First-principles data

HSE06//r²SCAN+rVV10 run on a rearranged form of bare monoclinic HfO2(001), after adsorbing 17.1 HF per nm², 1.05 nm² cell (remark: a rebuilt layer, which a real surface needn't reach) finished: VBM of the upper half of the slab vs. vacuum = -7.92 eV, E_LUMO − E_vac for the upper half of the slab = -1.71 eV